Simulation summary

Crystal  Symmetry  System  Theory  Remark  Result
Mg-Ag-Sn compound MgAgSn  I4/mmm, #139  -  OFR2  doubtful  average DOS within approximately ±0.2 eV of the Fermi level 0.384 states/eV per atom
BaPdAgZn  -  (11-20) film, about 9 Å thick, with Mg for the outermost Ag  r²SCAN  doubtful  average DOS within approximately ±0.2 eV of the Fermi level 0.482 states/eV per atom
Sc-Pt-In compound Sc3Pt2In  P4/mmm, #123  (101) slab, 9.4 Å film  HSE06  -  average DOS within approximately ±0.2 eV of the Fermi level 0.441 states/eV per atom
BiTeSe4  P2/m, #10  -  r²SCAN  -  average DOS within approximately ±0.2 eV of the Fermi level 0.507 states/eV per atom
Ti-In compound Ti3In  -  (001) slab, about 10 Å thick ({10-10} on the underlying hexagonal axes), with Tl for the outermost In  LDA  -  average DOS within approximately ±0.2 eV of the Fermi level 1.138 states/eV per atom
yttrium osmium silicide (YOs2Si2)  I4/mmm, #139  -  vdW-DF3-opt1  -  average DOS within approximately ±0.2 eV of the Fermi level 0.576 states/eV per atom
caesium hexachloroosmate (111) surface  Fm-3m, #225  11.7 Å film  LDA  -  average DOS within approximately ±0.2 eV of the Fermi level 0.771 states/eV per atom; spin polarisation in the vicinity of the Fermi level -99.85 %; max. atomic spin moment ms 1.291 Bohr magnetons
HfTi4N4  I4/m  (001) surface, 6.3 Å film  r²SCAN  -  average DOS within approximately ±0.2 eV of the Fermi level 0.364 states/eV per atom